scission of surface-bound CHC into surface-bound CH and a carbon adatom on Mo(110) by harmonic transition-state theory on RPBE//rev-vdW-DF2 → log10 of the forward rate constant in s⁻¹ (200 °C) 0.0, log10 of the forward rate constant in s⁻¹ (300 °C) 2.3, log10 of the forward rate constant in s⁻¹ (400 °C) 4.0, log10 of the backward rate constant in s⁻¹ (300 °C, per site at unit coverages) 2.4
the reaction CH3C* → CH2C* + H* on Si-terminated tetragonal MoSi2(112) by harmonic transition-state theory on optB88-vdW//rev-vdW-DF2 (remark: the same calculation in rev-vdW-DF2 missed its lab check on barriers) → log10 of the forward rate constant in s⁻¹ (200 °C) 0.6, log10 of the forward rate constant in s⁻¹ (300 °C) 2.8, log10 of the forward rate constant in s⁻¹ (400 °C) 4.3
elementary step Rh(C₂H₅)Cl₂* + * → Rh(C₂H₄)Cl₂* + H* on Rh(111) by harmonic transition-state theory on optB88-vdW//rev-vdW-DF2 (remark: the same calculation in rev-vdW-DF2 missed its lab check on barriers) → log10 of the forward rate constant in s⁻¹ (200 °C) 7.6, log10 of the forward rate constant in s⁻¹ (300 °C) 8.5, log10 of the forward rate constant in s⁻¹ (400 °C) 9.2, log10 of the backward rate constant in s⁻¹ (300 °C, per site at unit coverages) 5.0
the reaction Ru(EtCp)2* → Ru(cyclo[C(CHCH3)CHCHCHCH])(EtCp)* + H* on Ru(0001) precovered with 5.0 H per nm², 1.59 nm² cell by harmonic transition-state theory on optB88-vdW//rev-vdW-DF2 (remark: the same calculation in rev-vdW-DF2 missed its lab check on clean surfaces' barriers; the search may have missed a lower arrangement of the layer; may be too fast, as any rise to the separated fragments isn't counted) → log10 of the forward rate constant in s⁻¹ (200 °C) 7.6, log10 of the forward rate constant in s⁻¹ (300 °C) 8.5, log10 of the forward rate constant in s⁻¹ (400 °C) 9.2
CH₃CHCH* → CH₂CHCH* + H* on Ni/Si-terminated NiSi(111) by harmonic transition-state theory on rev-vdW-DF2 (remark: this method missed its lab check on barriers) → log10 of the forward rate constant in s⁻¹ (200 °C) -1.7, log10 of the forward rate constant in s⁻¹ (300 °C) 0.8, log10 of the forward rate constant in s⁻¹ (400 °C) 2.6, log10 of the backward rate constant in s⁻¹ (300 °C, per site at unit coverages) 1.2
elementary step CH₂C* + * → CHC* + H* on Ir(111) by harmonic transition-state theory on rev-vdW-DF2 (remark: this method missed its lab check on barriers) → log10 of the forward rate constant in s⁻¹ (200 °C) -0.1, log10 of the forward rate constant in s⁻¹ (300 °C) 2.3, log10 of the forward rate constant in s⁻¹ (400 °C) 4.0, log10 of the backward rate constant in s⁻¹ (300 °C, per site at unit coverages) 6.4
reaction Co(acac)* + H* → Co* + Hacac* on Si-terminated CoSi2(111), Hacac: acetylacetone (enol), acac: acetylacetonate by harmonic transition-state theory on rev-vdW-DF2 (remark: this method missed its lab check on barriers) → log10 of the forward rate constant in s⁻¹ (200 °C, per site at unit coverages) 3.5, log10 of the forward rate constant in s⁻¹ (300 °C, per site at unit coverages) 5.5, log10 of the forward rate constant in s⁻¹ (400 °C, per site at unit coverages) 6.9, log10 of the backward rate constant in s⁻¹ (300 °C, per site at unit coverages) 10.0
HCO_ads → CH_ads + O_ads on aluminum-terminated Al₃Ti(110) by harmonic transition-state theory on optB88-vdW//rev-vdW-DF2 (remark: the same calculation in rev-vdW-DF2 missed its lab check on barriers) → log10 of the forward rate constant in s⁻¹ (200 °C) 12.2, log10 of the forward rate constant in s⁻¹ (300 °C) 12.4, log10 of the forward rate constant in s⁻¹ (400 °C) 12.5, log10 of the backward rate constant in s⁻¹ (300 °C, per site at unit coverages) -6.0
reaction cyclo[CH2CHCHCHCHCH]* → C6H6* + H* on N/Ti-terminated TiN(100) by harmonic transition-state theory on rev-vdW-DF2 (remark: this method missed its lab check on barriers) → log10 of the forward rate constant in s⁻¹ (200 °C) 7.1, log10 of the forward rate constant in s⁻¹ (300 °C) 8.3, log10 of the forward rate constant in s⁻¹ (400 °C) 9.1, log10 of the backward rate constant in s⁻¹ (300 °C, per site at unit coverages) 8.1
CH₂NH_ads → CH₂N_ads + H_ads on silicon-terminated Mo₃Si(110) by harmonic transition-state theory on r2SCAN+rVV10//rev-vdW-DF2 (remark: the same calculation in rev-vdW-DF2 missed its lab check on barriers) → log10 of the forward rate constant in s⁻¹ (200 °C) -0.3, log10 of the forward rate constant in s⁻¹ (300 °C) 2.1, log10 of the forward rate constant in s⁻¹ (400 °C) 3.8, log10 of the backward rate constant in s⁻¹ (300 °C, per site at unit coverages) 2.9, log10 of the reaction probability per collision from the gas (300 °C) -0.9
the reaction SiH2SiH2* → 2 SiH2* on Si-terminated IrSi(011) (axes b < a < c) by harmonic transition-state theory on r2SCAN+rVV10//rev-vdW-DF2 (remark: the same calculation in rev-vdW-DF2 missed its lab check on barriers; an adsorbate has partly split; a pose with a barely broken bond is lower) → log10 of the forward rate constant in s⁻¹ (200 °C) 7.9, log10 of the forward rate constant in s⁻¹ (300 °C) 8.7, log10 of the forward rate constant in s⁻¹ (400 °C) 9.3
elementary step SiCH₂CHCH₂* → CH₂CHCH₂* + Si* on the Ni-terminated (100) surface of δ-Ni₂Si (axes b < a < c) by harmonic transition-state theory on RPBE//rev-vdW-DF2 → log10 of the forward rate constant in s⁻¹ (200 °C) 1.9, log10 of the forward rate constant in s⁻¹ (300 °C) 3.9, log10 of the forward rate constant in s⁻¹ (400 °C) 5.3
the reaction MoO(NH3)Cl* → MoO(HCl)(NH2)* on Mo/N-terminated β-Mo2N(001) by harmonic transition-state theory on rev-vdW-DF2 (remark: this method missed its lab check on barriers; only an estimate, as no saddle converged) → log10 of the forward rate constant in s⁻¹ (200 °C) -12.3, log10 of the forward rate constant in s⁻¹ (300 °C) -7.6, log10 of the forward rate constant in s⁻¹ (400 °C) -4.3, log10 of the backward rate constant in s⁻¹ (300 °C) 10.1
*SiH₃Br → *SiH₂Br + *H on C54-TiSi₂(111) (Si-terminated) by harmonic transition-state theory on optB88-vdW//rev-vdW-DF2 (remark: the same calculation in rev-vdW-DF2 missed its lab check on barriers; a pose with a barely broken bond is lower; the saddle is mainly another motion than the bond's breaking) → log10 of the forward rate constant in s⁻¹ (200 °C) 8.9, log10 of the forward rate constant in s⁻¹ (300 °C) 9.2, log10 of the forward rate constant in s⁻¹ (400 °C) 9.4
elementary step CFO* + * → CO* + F* on W(110) by harmonic transition-state theory on optB88-vdW//rev-vdW-DF2 (remark: the same calculation in rev-vdW-DF2 missed its lab check on barriers) → log10 of the forward rate constant in s⁻¹ (200 °C) 10.4, log10 of the forward rate constant in s⁻¹ (300 °C) 10.8, log10 of the forward rate constant in s⁻¹ (400 °C) 11.2, log10 of the backward rate constant in s⁻¹ (300 °C, per site at unit coverages) -1.1
surface reaction SiHN(CH₃)₂* → SiN(CH₃)₂* + H* on the Si-terminated MnP-type RhSi(011) surface (axes b < a < c) by harmonic transition-state theory on RPBE//rev-vdW-DF2 → log10 of the forward rate constant in s⁻¹ (200 °C) 9.4, log10 of the forward rate constant in s⁻¹ (300 °C) 10.2, log10 of the forward rate constant in s⁻¹ (400 °C) 10.8, log10 of the backward rate constant in s⁻¹ (300 °C, per site at unit coverages) 13.1
cleavage of the acetylacetonate ligand from adsorbed AlH(acac) on Al/Ni-terminated NiAl(110) (both fragments remaining adsorbed), acac: acetylacetonate by harmonic transition-state theory on r2SCAN+rVV10//rev-vdW-DF2 (remark: the same calculation in rev-vdW-DF2 missed its lab check on barriers) → log10 of the forward rate constant in s⁻¹ (200 °C) -4.2, log10 of the forward rate constant in s⁻¹ (300 °C) -1.1, log10 of the forward rate constant in s⁻¹ (400 °C) 1.1, log10 of the backward rate constant in s⁻¹ (300 °C, per site at unit coverages) 9.5